First-principles data

LiNbO3-type MgO3Ti (R3c)
functional: MACE-MPA-0 (machine-learned potential)
elastic stiffness constant C44: 63.45 GPa
Poisson's ratio from the Hill-averaged bulk and shear moduli: 0.290

Sn3Si5C2Ge6 (P1), Al substituting for Sn (next to 1 C), 1 in 6
functional: optB88-vdW
calculated E_gap (HOMO-LUMO): 0.000 eV

orthorhombic B4Fe3Ni (Imm2)
functional: DFT (LDA)
net magnetic moment μ: 0.41 μ_B/atom

monoclinic BeHg5Te6 (Cm)
functional: SevenNet-l3i5+D3(BJ) (machine-learned potential)
frequency of the lowest Γ-point optical mode (negative values denote imaginary frequencies): 12.32 cm⁻¹